First-principles data

Randomly placed Ti atoms on Al sites in Al2Ti in Cmmm (6.2 per 100 lattice sites, or 9% of the Al sites, begun with parallel moments, atoms at rest, averaged over directions) was studied in PBEsol + Kubo-Greenwood (remark: relaxed without spin), where its residual resistivity ρ_↑ of the spin channel parallel to the initial magnetic moments equals 270 μΩ cm and its ρ0↓ (↓ = spin antiparallel to the starting moments) equals 260 μΩ cm.
Within HSE06 ΔSCF on r²SCAN+rVV10 geometries, a Cl atom (bonded to As of the surface) of reacted Cl2 (split into Cl (on As) and Cl (on Ga)) on clean GaAs(110) surface (surface coverage 0.74 nm⁻²) (remark: not checked against measurements; other products may be lower) is found to have a Cl 2p3/2 core-level shift with respect to Cl bound to another Cl in gaseous Cl2 of -4.23 eV.
Within PBEsol (partly with r²SCAN force constants) + T-matrix, Ag on Zn's site in wurtzite ZnO in P63mc (charge -1) (remark: not checked against measurements; the defect's scattering is probably a little low; a charged defect's resonance can depend on the cell's size; rough, as an atom is too loosely held to be harmonic) is found to have a f_res,min from the phonon scattering phase shifts, sharp or broad resonance of 0.93 THz.
Within TASK on r²SCAN geometries, C-doped InAlP2 (P-4m2, 6.25% of In sites substituted, 6.8×10²⁰ cm⁻³) (ordered alloy, charge-neutral dopants repeated periodically, cell at the pristine-host r2SCAN lattice, dopant site symmetry m (Cs), spin-orbit omitted) (remark: not checked against measurements; another form is close in energy, and other methods may prefer it; one dopant per cell can't show mixed charge states) is found to have a number of mobile carriers per dopant in the bands of the host of 0.00.
the reaction cyclo[CCHCH2CH2CHCHCHCH]* → cyclo[CCHCH2CHCHCHCHCH]* + H* on Al/Cu-terminated θ-CuAl2(101) was studied in r²SCAN+rVV10//rev-vdW-DF2 (remark: the same calculation in rev-vdW-DF2 missed its lab check; the barrier may be too low, as DFT didn't follow the whole path), where its barrier height from the adsorbed reactant to the transition state equals 1.33 eV.
The Si–F complex (SiHf–FO) in polar orthorhombic HfO2 in Pca21 (charge 0, spin 1/2, on the O site with 3 Hf at a mean 2.10 Å, about C1 symmetry, nucleus: O with 3 Hf at 2.06 to 2.11 Å, 3.0 Å from the atom with the most spin) was studied in HSE06 (remark: this charge is never the stable one; the electron may be partly the host's own), where its principal component of A(¹⁷O) with the smallest absolute value equals -25.4 MHz, its ¹⁷O HFC principal value Aii (second largest in magnitude) equals -25.5 MHz, its ¹⁷O A-tensor eigenvalue of largest magnitude equals -36.6 MHz and its core correction A1c to the ¹⁷O Fermi-contact hyperfine coupling equals 2.36 MHz.
Within HSE06 on r²SCAN+rVV10 geometries, antipolar Pbca-Hf0.5Zr0.5O2 with 3.12% of the host cations replaced by zinc and 1.56% of the oxygen sites left vacant to compensate (on a (001) polar-phase template at +2% epitaxial strain, in its own energetically favored orientation, one Zr16Hf15ZnO63 quasirandom configuration) (remark: not checked against measurements) is found to have a computed energy band gap (counting any defect levels) of 5.3 eV.
the reactant complex of the gas-phase oxidative addition RhCl(PF3) + HBr → RhHBrCl(PF3) (triplet) was studied in PW6B95-D3(BJ)//ωB97X-D3(BJ) (remark: not checked against measurements), where its 298 K enthalpy referenced to the isolated reactants equals -48.8 kJ mol⁻¹.